First-principles data

Crystal & Space group & Theory & Remark & Result \\
\hline
Pt$_2$Sc$_2$GeSi$_3$ & Cm, No. 8 & DFT-r2SCAN & metallic, and in good metals electrons carry most of the heat & bulk over shear modulus 2.13; longitudinal sound speed 5.25 km/s; transverse sound speed 2.82 km/s; mean sound speed 3.15 km/s; Debye temperature 370 K; minimum lattice thermal conductivity 0.94 W/(m K) \\
Pd$_7$MgSb$_2$As$_2$ & I4/mmm, No. 139 & DFT-r2SCAN & - & absorption of a small sphere in water (400 to 700 nm) 17 μm²/μm³; absorption of a small sphere in water (700 to 1350 nm) 3.8 μm²/μm³ \\
Sr6PdBi2 & P-62m & r²SCAN+rVV10 & - & plasma frequency 1.26 eV; rms Fermi velocity 2.46 ×10⁵ m/s; resistivity times mean free path 88.1 ×10⁻¹⁶ Ω m²; lowest plasma frequency 0.51 eV; highest plasma frequency 2.06 eV; resistivity times mean free path along best axis 34.1 ×10⁻¹⁶ Ω m² \\
Ni$_{12}$Dy$_2$P$_7$ & P$\bar{6}$, No. 174 & DFT-r2SCAN & - & states at the Fermi level per eV per atom of its element (Dy 5d) 0.40; states at the Fermi level per eV per atom of its element (Ni 3d) 0.54; states at the Fermi level per eV per atom of its element (P 3p) 0.28 \\
Ir$_6$Ru$_2$V & C2/m, No. 12 & DFT-r2SCAN & - & interband ε2 (0.5 eV) 233; interband ε2 (0.75 eV) 115; interband ε2 (1 eV) 77; interband ε2 (1.25 eV) 61; interband ε2 (1.5 eV) 55; interband ε2 (2 eV) 43 \\
PdMn$_3$O$_8$ & R$\bar{3}$m, No. 166 & r²SCAN+SOC & - & magnetic anisotropy constant 0.55 MJ/m³; magnetic anisotropy energy 0.15 meV per magnetic atom; magnetic anisotropy field 1.7 T; magnetic hardness parameter 1.02; bound on the energy product 132 kJ/m³; spin magnetisation 0.82 T \\
PaFrS3 & Pm-3m & r²SCAN+rVV10 & - & electrons per atom (filled shells, Pa 6d) 2.8; electrons per atom (filled shells, Pa 5f) 1.7; band centre from the valence band top (filled shells, Pa 5f) -1.50 eV; electrons per atom (filled shells, S 3p) 4.5; band centre from the valence band top (filled shells, S 3p) -1.83 eV \\
Ni4CuGa3 & P4/mmm & DFT-r2SCAN & - & mean Bader charge (Ni) -0.26 e; mean Bader charge (Cu) 0.00 e; mean Bader charge (Ga) 0.34 e \\
VMnNi4 & C2/m & DFT-r2SCAN & - & resistivity times mean free path along worst axis 13.2 ×10⁻¹⁶ Ω m²; spin polarisation of current 18 % \\
C18H14N2 & Pc & r²SCAN+rVV10 & - & mean Bader basin volume (C) 10.7 Å³; mean Bader basin volume (H) 6.5 Å³; mean Bader basin volume (N) 14.8 Å³ \\
VK$_2$F$_5$ & Immm, No. 71 & r²SCAN+U & - & magnetic moment 0.00 μB per atom \\
Ag2Bi2SeS3 & Imm2 & r²SCAN shifted to the HSE06 gap & - & refractive index at long wavelengths 4.80; electronic permittivity 23.0; refractive index at 589 nm 3.99; birefringence at long wavelengths 1.649; birefringence at 589 nm 0.598; onset of direct absorption at 1 per μm 0.67 eV \\
SnAl$_3$Sc$_4$ & Pmm2, No. 25 & DFT-r2SCAN & - & mean Bader charge (Sc) 1.43 e; mean Bader charge (Al) -1.18 e; mean Bader charge (Sn) -2.17 e \\
europium(II) hydride & Pnma, No. 62 & DFT-r2SCAN & - & magnetic moment 2.33 μB per atom \\
Ac4AuO7 & C2/m & DFT-r2SCAN & - & formation energy -3.06 eV per atom \\
InTa$_3$B$_2$ & P6$_3$/mmc, No. 194 & DFT-r2SCAN & - & mean Bader basin volume (Ta) 14.0 Å³; mean Bader basin volume (In) 23.5 Å³; mean Bader basin volume (B) 12.1 Å³ \\
AgMn$_3$B$_4$O$_{12}$ & R32, No. 155 & DFT-HSE06 & - & calculated band gap 0.00 eV \\
Cs2IrI2Cl4 & I4/mmm & r²SCAN+rVV10 & - & plasma frequency 1.25 eV; rms Fermi velocity 1.98 ×10⁵ m/s; resistivity times mean free path 65.3 ×10⁻¹⁶ Ω m²; lowest plasma frequency 1.18 eV; highest plasma frequency 1.38 eV; resistivity times mean free path along best axis 51.8 ×10⁻¹⁶ Ω m² \\
In$_3$GeO$_6$ & Cmc2$_1$, No. 36 & DFT-r2SCAN & - & absorption of a small sphere in water (400 to 700 nm) 3.6 μm²/μm³; absorption of a small sphere in water (700 to 1350 nm) 38 μm²/μm³ \\
RhRuNbMg & F$\bar{4}$3m, No. 216 & DFT-r2SCAN & - & permittivity at 633 nm (ε1) 9.8; permittivity at 633 nm (ε2) 22 \\
AuZr$_2$P & R$\bar{3}$m, No. 166 & DFT-r2SCAN & - & unscreened plasma energy of free electrons 3.00 eV; least unscreened plasma energy over polarisations 2.86 eV; lowest plasmon 16.19 eV; sunlight absorbed by an opaque piece 46 %; daylight through a 10 nm film 31 %; width of hyperbolic range 0.00 eV \\
Pb$_2$RaBrF$_5$ & P4/nmm, No. 129 & DFT-HSE06 & - & calculated least direct gap 4.42 eV; calculated band gap with spin-orbit coupling 3.91 eV; calculated least direct gap with spin-orbit coupling 4.08 eV \\
TlBr$_5$ & Cm, No. 8 & r²SCAN+rVV10 shifted to the HSE06 gap & - & refractive index at 589 nm (along b) 1.84; refractive index at 589 nm (at 41° from c) 2.51; refractive index at 589 nm (at 15° from a) 2.83 \\
Cm$_4$Se$_7$S & P1, No. 1 & DFT-r2SCAN & - & calculated band gap 0.38 eV \\
La2NiPd4Sb3 & P-4m2 & DFT-r2SCAN & - & states at the Fermi level 0.57 per eV per atom \\
Li$_3$CmSe$_3$ & R$\bar{3}$, No. 148 & DFT-r2SCAN & - & hole mass (in the ab plane) 2.2 m_e; hole mass (along c) 0.50 m_e \\
Au$_5$Pd$_5$Sc$_2$ & C2/m, No. 12 & DFT-r2SCAN & - & unscreened plasma energy of free electrons 4.17 eV; least unscreened plasma energy over polarisations 3.54 eV; sunlight absorbed by an opaque piece 41 %; daylight through a 10 nm film 20 %; width of hyperbolic range 0.00 eV; mean interband ε2 from 800 to 2500 nm 32 \\
Bi$_2$ErTl$_3$Se$_6$ & C2/m, No. 12 & r²SCAN+rVV10 & - & electron density of states mass 0.35 m_e; effective density of conduction states at 300 K 5.2e+18 per cm³; distance to the next conduction band 0.79 eV; hole mass 0.77 m_e; hole density of states mass 0.99 m_e; effective density of valence states at 300 K 2.5e+19 per cm³ \\
Al16Si2B6O37 & C2/m & DFT-r2SCAN & - & electron density of states mass 0.56 m_e; effective density of conduction states at 300 K 1e+19 per cm³; distance to the next conduction band 0.63 eV; hole mass 12 m_e; hole density of states mass 8.7 m_e; effective density of valence states at 300 K 6.4e+20 per cm³ \\
Ga$_2$CdBr$_6$ & C2/c, No. 15 & r²SCAN+rVV10 & - & energy above hull 38 meV/atom; cohesive energy 2.68 eV/atom; density 4.43 g/cm³ \\
ordered CaBr$_{1.5}$Cl$_{0.5}$ & P$\bar{3}$m1, No. 164 & r²SCAN+rVV10 & - & electron density of states mass 1.9 m_e; effective density of conduction states at 300 K 6.6e+19 per cm³; distance to the next conduction band 0.00 eV; hole mass 1.4 m_e; hole density of states mass 1.8 m_e; effective density of valence states at 300 K 6e+19 per cm³ \\
MgBaRb$_2$Cl$_6$ & P2$_1$/c, No. 14 & r²SCAN+rVV10 & - & field gradient Vzz (Rb) -2.08 ×10²¹ V/m²; field gradient's asymmetry (Rb) 0.19; quadrupole coupling size (Rb) 6.71 MHz; highest NQR line (Rb) 3.38 MHz; field gradient Vzz (Ba) 0.88 ×10²¹ V/m²; field gradient's asymmetry (Ba) 0.17 \\